Simulation summary

With rSCAN, we obtain for Ti$_{2}$N$_{2}$O (space group I4/mmm, no. 139) (remark: doubtful) a hole eff. mass (directional harmonic avg.) of 0.532 m_0.
Calculations on LaTaNbCu$_{2}$ (space group I$\bar{4}$m2, no. 119) with r2SCAN meta-GGA yield a mean atomic volume of 19.6 A^3/atom.